First-principles data

According to hybrid DFT (HSE06), rhombohedral K3Ag3AsP (R3m) (remark: doubtful: it includes the strain energy of another functional's geometry) has a mixing enthalpy with respect to R-3m K3Ag3P2 and R-3m K3Ag3As2 of 0.944 meV per atom.